Simulation summary

compound	system	method	Bader charge of the reacting Si atom at the transition state [e]	Bader charge of the reacting F atom at the transition state [e]	Bader charge of the reacting Ti atom at the transition state [e]	Bader charge of the reacting Br atom at the transition state [e]
α-cristobalite SiO₂(101) with 4.9 F atoms per nm²	ligand transfer F* + TiBr4 → Br* + TiFBr3, which hands Br to a top Si atom (originally bonded to 3 O and 1 F), 1.63 nm² surface cell	r2SCAN+rVV10	3.26	-0.77	1.98	-0.63